First-principles data

Compound & Case & Method & Deformation energy of the sheet [eV] \\
\hline
single Mg atom on freestanding monolayer 1H-MoTe$_2$ with an O_Te substitutional defect in the upper face & TS for passing through the sheet & r2SCAN+rVV10 & 2.69 \\